Simulation summary

| crystal | symmetry | system | method | remark | result |
|---|---|---|---|---|---|
| ZnSnO3 | Amm2 | on the lattice of ZnGeO3 | HSE06 | - | lowest optical phonon at the zone centre (negative if imaginary) -159.6 cm⁻¹ |
| hexagonal LaCuPb | P6_3mc, no. 186 | - | PBEsol | - | lowest optical phonon at the zone centre (negative if imaginary) 74.30 cm⁻¹ |
| orthorhombic Hf3NbPd8 | Immm, no. 71 | - | PET-MAD-S 1.6 (machine-learned potential) | - | lowest optical phonon at the zone centre (negative if imaginary) -34.35 cm⁻¹ |
| orthorhombic BaLaAgS3 | Cmcm, no. 63 | - | HSE06 | - | lowest optical phonon at the zone centre (negative if imaginary) 46.02 cm⁻¹ |
| monoclinic ordered Au2Sn0.5Si0.5Bi2 | Pm, no. 6 | +1.5% equibiaxial strain in (001) | PBEsol | - | lowest optical phonon at the zone centre (negative if imaginary) 12.00 cm⁻¹ |
| rhombohedral FeNiO3 | R-3, no. 148 | - | CHGNet 0.3.0 (machine-learned potential) | - | lowest optical phonon at the zone centre (negative if imaginary) 106.0 cm⁻¹ |
| tetragonal BiTe3 | P4/mmm, no. 123 | - | PBEsol | - | lowest optical phonon at the zone centre (negative if imaginary) 37.90 cm⁻¹ |
| MnPt5 | Cmmm | - | HSE06 | - | lowest optical phonon at the zone centre (negative if imaginary) 98.38 cm⁻¹ |
| orthorhombic Co2MnNiB2 | Fmm2, no. 42 | +2.25% [001]/[100] shear strain | r2SCAN | - | lowest optical phonon at the zone centre (negative if imaginary) 143.7 cm⁻¹ |
| tetragonal AlGaSe5 | I-4, no. 82 | pressure: 1 GPa | PBEsol | - | lowest optical phonon at the zone centre (negative if imaginary) 85.66 cm⁻¹; mean electronic relative permittivity 11.44; long-wavelength refractive index (mean over directions) 3.382; birefringence (extraordinary less ordinary index) -0.766 |
| Co2PdPt5 | I4/mmm | +1.2% uniaxial strain along [001] | EAM (force field) | - | lowest optical phonon at the zone centre (negative if imaginary) 65.23 cm⁻¹ |
| cubic VNb | Fd-3m, no. 227 | same cell size and shape as TaNb | PBEsol | - | lowest optical phonon at the zone centre (negative if imaginary) 127.2 cm⁻¹ |
| orthorhombic BaCaBeSb2 | Cmc2_1, no. 36 | - | PBEsol | - | lowest optical phonon at the zone centre (negative if imaginary) 53.90 cm⁻¹ |
| orthorhombic TaC | Cmcm, no. 63 | - | PET-OMAD-S (machine-learned potential) | - | lowest optical phonon at the zone centre (negative if imaginary) 113.9 cm⁻¹ |
| Be4SO3 | Amm2 | -2% biaxial strain in the (001) plane | r2SCAN | - | lowest optical phonon at the zone centre (negative if imaginary) 142.6 cm⁻¹; mean electronic relative permittivity 3.694; long-wavelength refractive index (mean over directions) 1.922 |
| Ca3Al2As4 | C2/c | +2.4% biaxial strain in the (010) plane, other dimensions held | PBEsol | - | lowest optical phonon at the zone centre (negative if imaginary) 56.88 cm⁻¹ |
| magnesiocoulsonite (MgV2O4) | - | +2% equibiaxial strain in (001) | r2SCAN | not the ground state; doubtful: the result may have an error that comes from the set-up or the analysis | lowest optical phonon at the zone centre (negative if imaginary) -1428 cm⁻¹ |
| tetragonal TaCuGe2 | P4/mmm, no. 123 | - | LDA | - | lowest optical phonon at the zone centre (negative if imaginary) 109.5 cm⁻¹ |
| RbKPdBr4 | Pmmm | - | r2SCAN | - | lowest optical phonon at the zone centre (negative if imaginary) 50.60 cm⁻¹ |
| chalcopyrite ZnSiSb2 | - | +1% equibiaxial strain in (100) | PBEsol | - | lowest optical phonon at the zone centre (negative if imaginary) 53.70 cm⁻¹ |
| YPd2Sn | Fm-3m | at 7.5 GPa | HSE06 | - | lowest optical phonon at the zone centre (negative if imaginary) 75.91 cm⁻¹ |
| tetragonal K2CdSnS4 | I-4, no. 82 | - | PBEsol | - | lowest optical phonon at the zone centre (negative if imaginary) 53.93 cm⁻¹; mean electronic relative permittivity 4.696; long-wavelength refractive index (mean over directions) 2.167; birefringence (extraordinary less ordinary index) -0.091 |
| SrGeF6 | Fm-3m | -1.2% biaxial strain in the (111) plane | PBEsol | - | lowest optical phonon at the zone centre (negative if imaginary) -33.45 cm⁻¹; mean electronic relative permittivity 1.879; long-wavelength refractive index (mean over directions) 1.371; birefringence (extraordinary less ordinary index) 0.005 |
| 2H delafossite AgAlO2 | - | - | PBEsol | - | lowest optical phonon at the zone centre (negative if imaginary) 50.88 cm⁻¹; mean lattice thermal conductivity at 300 K 40.32 W/(m K); lattice thermal conductivity across the c axis at 300 K 43.74 W/(m K); lattice thermal conductivity along the c axis at 300 K 33.47 W/(m K); mean lattice thermal conductivity at 300 K with a single isotope of each element 40.83 W/(m K) |